Simulation summary

Ta2Nb3W3 (Immm) by r2SCAN => absorption cross section per unit volume of a small sphere in water from 400 to 700 nm 12 μm²/μm³, absorption cross section per unit volume of a small sphere in water from 700 to 1350 nm 4.7 μm²/μm³